Simulation summary

Compound	Space group	Method	Remark	Energy relative to the composition-weighted average of ScIr and ScRu in their Pm$\bar{3}$m forms [meV atom⁻¹]
Sc$_{2}$RuIr	P4/mmm	DFT-HSE06	doubtful: it includes the strain energy of another functional's geometry	-46.09
Sc$_{4}$Ru$_{3}$Ir	Im$\bar{3}$m	revTPSS	doubtful: it includes the strain energy of another functional's geometry	-26.59